Computed values

TlPbGaH6 (P3m1) was studied in HSE06 hybrid DFT, where its formation energy equals 0.3 eV/atom.
TiCrRu5Ir (Amm2) (at 16 GPa) was studied in optB88-vdW, where its volume equals 13 Å³/atom.